P21/c monoclinic phase of Hf0.5Zr0.5O2 with Gd dopants at 6.25% of cation sites and charge-neutralizing O vacancies at 1.56% of sites, in-plane cell vectors of the polar phase's (001) plane scaled by 0% biaxial strain, own orientation of lowest energy, one special quasi-random Hf15Zr15Gd2O63 cell
functional: r²SCAN+rVV10
remark: not checked against measurements
mean static permittivity (at fixed strain): 18.2
static permittivity normal to the film (at fixed strain, with its long axis along the film's normal and its twofold axis in the film's plane): 15.6
mean optical permittivity: 4.68
lowest principal static permittivity (at fixed strain): 15.3
middle principal static permittivity (at fixed strain): 19.4
highest principal static permittivity (at fixed strain): 19.9

gas-phase silylation Si(CH3)3(N(CH3)2) + Si2H6 → CH3N(CH3)Si(CH3)2SiH3 + SiH3CH3
functional: transition-state theory with Eckart tunneling on ωB97M-V//ωB97X-D3(BJ)
remark: not checked against measurements
log10 of the reaction probability per collision (100 °C, high-pressure limit): -53.3
log10 of the reaction probability per collision (200 °C, high-pressure limit): -43.5
log10 of the reaction probability per collision (300 °C, high-pressure limit): -37.0
log10 of the reaction probability per collision (400 °C, high-pressure limit): -32.5

an isolated pair of neutral Ca and W atoms, lowest electronic state found, relative to the separate atoms
functional: scalar-relativistic CCSD(T)
remark: not checked against measurements; lacks spin-orbit coupling, which matters here; less sure, as one determinant describes the pair poorly
interaction energy (2 Å apart): 2.289 eV

amorphous oxide of In and Ga in the atomic ratio 3:1, In atom (bonded to 6 O at 2.06 to 2.55 Å), no defects, quench #3
functional: HSE06 on r²SCAN geometries
remark: such values missed their lab check, which had only other elements; a learned potential made the glass
quadrupole coupling C_Q of ¹¹⁵In: -344 MHz

reaction Ru(PhEt)(chd)(g) + 16 N2O(g) → Ru(s) + C6H6(g) + 8 CO2(g) + 6 H2(g) + 16 N2(g), PhEt: ethylbenzene, chd: 1,3-cyclohexadiene
functional: rev-vdW-DF2
remark: this method missed its lab check, putting depositions too far uphill
electronic reaction energy: -35.85 eV
reaction free energy with each gas at 1 bar (200 °C): -47.05 eV
reaction free energy with each gas at 1 bar (300 °C): -49.00 eV
reaction free energy with each gas at 1 bar (400 °C): -51.00 eV

uncharged 180° domain wall in an NbOI2-type monolayer of NbOI2, at +2% strain along the metal-oxygen chain axis with the other axis held, started between two pairs of chains, two walls per 4 cells
functional: r²SCAN+rVV10
remark: not checked against measurements; the wall may be at a saddle, and functionals differ widely
wall energy (negative if stripes are preferred): 0.39 meV/Å
wall width (from the steepest gradient between rows): 4.4 Å
peak polar displacement between the walls as a share of the uniform layer's: 1

a-TiO2 with a surface OH coverage of 4.1 per nm², reaction O-H* + Ru(EtCp)2 → O-Ru(EtCp)* + EtCpH (Ru(EtCp)2 = bis(ethylcyclopentadienyl)ruthenium) at a full inhibitor layer of ethanol (bound by EtOH + OH* → C2H5O* + H2O; 4.1 per nm²), less one molecule per cell,, supercell area 1.46 nm², p_gas = 10 Pa
functional: transition-state theory on optB88-vdW//r²SCAN+rVV10
remark: not checked against measurements; an unconfirmed saddle; one patch of a glass that a learned potential made; the separated products may be too high; with estimated vibrations
log10 of the net rate per site in s⁻¹, ignoring competing reactions (150 °C): -18.3
log10 of the net rate per site in s⁻¹, ignoring competing reactions (250 °C): -14.5
log10 of the net rate per site in s⁻¹, ignoring competing reactions (350 °C): -11.7

Al(CH3)2Cl(ads) + Ti(CH3)Cl3(ads) → Al(CH3)2Cl2(ads) + Ti(CH3)Cl2(ads) on Al-terminated γ-TiAl(110)
functional: harmonic transition-state theory on rev-vdW-DF2
remark: this method missed its lab check on barriers; the saddle is only one stage's, and another may be higher; DFT didn't follow the whole path
log10 of the forward rate constant in s⁻¹ (200 °C, per site at unit coverages): 4.7
log10 of the forward rate constant in s⁻¹ (300 °C, per site at unit coverages): 6.4
log10 of the forward rate constant in s⁻¹ (400 °C, per site at unit coverages): 7.5
log10 of the backward rate constant in s⁻¹ (300 °C, per site at unit coverages): 9.2

IrO2⁻ + F dissociation channel of isolated IrO2F⁻
functional: ωB97M-V//ωB97X-D3(BJ)
remark: not checked against measurements
dissociation energy at 0 K: 3.21 eV

the reaction SiH2OC(CH3)(CHC(CH3)(O))* → acac* + SiH2* on Si-terminated MnP-type RhSi(011) (axes b < a < c), acac: acetylacetonate
functional: r²SCAN+rVV10//rev-vdW-DF2
remark: the same calculation in rev-vdW-DF2 missed its lab check
activation barrier from the adsorbed reactant: 1.29 eV

amorphous InGaZnO4 (cooled at 3 K/ps), O atom (bonded to 2 In and 1 Ga; to 2 In, 1 Ga and 1 Zn without the defect; 2.69 Å from the defect) at an O vacancy holding one H (charge +1; as H on metal; the missing O was bonded to 3 In; nearest metals In at 1.9 Å, In at 2.2 Å, In at 2.3 Å, Ga at 2.9 Å and Ga at 3.5 Å)
functional: LAK on r²SCAN geometries
remark: such values missed their lab check; a learned potential made the glass
quadrupole coupling C_Q of ¹⁷O: 3.64 MHz

AlN(10-10) with one NH2 on each surface Al atom and one H on each surface N atom, surface N atom (bonded to 2 H and Al, and to Al of the adsorbate; donating 2 H bonds to N; level with the adsorbate-free surface's top heavy atom) beside the adsorbed product of the step N-H* + AlMe2Cl → N-AlMeCl* + CH4, surface concentration Γ = 1.08 nm⁻²
functional: HSE06 ΔSCF on r²SCAN+rVV10 geometries
remark: its lab check passed, but had no case like this; the product may have lower forms
core-level N 1s binding energy (from the vacuum level of the adsorbate-free surface, calibrated to one measured line): 402.81 eV
core-level N 1s binding-energy shift (relative to the substrate's own line): 1.87 eV

amorphous HfO2 on amorphous SiO2 (model 2), model's 17 Hf atoms bonded to seven O in the amorphous HfO2 in a stack
functional: PBEsol on HSE06 geometries
remark: atoms' shifts narrowly missed their lab check; one small model of the interface; the frozen core made Hf's shifts 21% too large in test molecules
mean initial-state Hf 4f binding-energy shift (relative to the mean line inside the amorphous HfO2): 0.05 eV
lowest initial-state Hf 4f binding-energy shift (relative to the mean line inside the amorphous HfO2): -0.51 eV
highest initial-state Hf 4f binding-energy shift (relative to the mean line inside the amorphous HfO2): 0.71 eV

C15 SrAl2, geometry optimized at the r²SCAN level
functional: LAK + Boltzmann transport with a constant relaxation time
remark: the same calculation in r2SCAN missed its lab check on Hall coefficients for a constant mean free path
ordinary weak-field Hall coefficient at 295 K (negative if electron-like): 2.41 ×10⁻¹⁰ m³/C

ZrO2 (polar orthorhombic Pca2₁) doped with Cd on 6.25% of the cation sublattice and charge-balanced by vacancies on 3.12% of O sites, no applied stress, one SQS realization with cell contents Zr30Cd2O62
functional: DFT-HSE06
remark: not checked against measurements
lattice constant a: 5.269 Å
lattice constant b: 5.057 Å
lattice constant c: 5.121 Å

reaction V(SH)3(g) + e⁻ → V(SH)2⁺(g) + SH(g) + 2e⁻
functional: CCSD(T)//ωB97X-D3(BJ)
remark: not checked against measurements; some of this molecule's thresholds have a large triples correction
thermochemical threshold energy at 0 K: 10.97 eV

bare Pt(111), reaction MoO2Cl2 → MoO2Cl* + Cl* at a full inhibitor layer of (dimethylamino)trimethylsilane (bound by SiMe3(NMe2) → SiC5H14N* + ½ H2; 1.8 per nm²), less one molecule per cell,, 1.67 nm² cell, gas at 10 Pa
functional: transition-state theory on optB88-vdW//r²SCAN+rVV10
remark: not checked against measurements; an unconfirmed saddle; with estimated vibrations
log10 of the reverse rate constant in s⁻¹ (400 °C): 12.0
log10 of the forward rate per site in s⁻¹, ignoring the reverse reaction (400 °C): 4.2

Hf(MeCp)2Me(OMe) adsorbed on bare W(110), coverage 0.67 per nm², intact
functional: r²SCAN+rVV10
remark: partly dissociated, with a bond stretched by over 18%; at best metastable, as a reacted form is lower in r2SCAN+rVV10
deformation energy of the surface: 0.32 eV
deformation energy of the adsorbate: 3.64 eV
interaction energy of the deformed adsorbate and surface: -6.50 eV
nonlocal dispersion term of the adsorption energy: -1.39 eV

alpha-quartz silicon(IV) oxide, fluorine replacing oxygen paired with germanium replacing silicon (FO–GeSi), charge 0, spin 1/2, about C1 symmetry, nucleus: Si with 4 O at 1.60 to 1.61 Å, 3.17 Å from the atom with the most spin
functional: r²SCAN on HSE06 geometries
remark: the isotropic part lacks core polarization
isotropic ²⁹Si hyperfine coupling a: -6.25 MHz
axial ²⁹Si hyperfine coupling b (A∥ = a + 2b): -1.33 MHz

SOF⁺ formation from gas-phase SOF2 (e⁻ + SOF2 → SOF⁺ + F + 2e⁻)
functional: r²SCAN-D4//ωB97X-D3(BJ)
remark: not checked against measurements
thermochemical threshold energy at 0 K: 13.90 eV

beta-trisilicon tetranitride, germanium replacing silicon paired with a vacancy on the silicon sublattice (GeSi–VSi), charge -2, on the N site with 3 Si at 1.73 Å, atom: N with 1 N at 1.49 Å, 1 Si at 1.76 Å and 1 Ge at 1.80 Å, part of the defect
functional: PBEsol ΔSCF on r²SCAN geometries
remark: such values missed their lab check
core-level N 1s binding-energy shift (relative to the mean over N's sites in the perfect crystal): 0.19 eV

gaseous Ta(OMe), name: methoxotantalum
functional: r²SCAN-D4//ωB97X-D3(BJ)
remark: not checked against measurements; a ground state's spin is unsure
adiabatic ionization energy: 6.22 eV

fluorinated α-Al2O3(0001) with 15.3 F/nm², ligand transfer F* + Si(CH3)3(NMe2) → NMe2* + SiF(CH3)3, which hands NMe2 to a top Al atom (originally bonded to 3 O and 3 F), 1.37 nm² slab cell
functional: r²SCAN+rVV10
remark: a surface atom is also pulled from its site; the product has a lower form
length of the new N-Al bond in the product: 1.74 Å

first intermediate in the aqueous cleavage of the Si-C bond of Si(NH2)3-CH2SiH3 (a cluster model of SiCN) by acid hydrolysis with H3O⁺, 3 further explicit waters, etchant at 1 mol/L, associative path; at this point: adduct
functional: ωB97M-V/SMD//B3LYP-D4
Si-C Wiberg bond order (bond to the leaving group): 0.77
intrinsic atomic orbital charge on the central Si: 1.68 e
intrinsic atomic orbital charge on the leaving C: -1.11 e
Si-O Wiberg bond order (new bond): 0.74